Calculations on diffusion of the pair of substitutional Mg and a vacancy on Si sites along the (211) twin boundary in C11b MoSi2 with RPBE (remark: not checked against measurements; may be too low, as the bulk's cell is small) yield an energy change on moving the defect from bulk MoSi2 to the boundary (negative if energetically favourable) of -2.44 eV.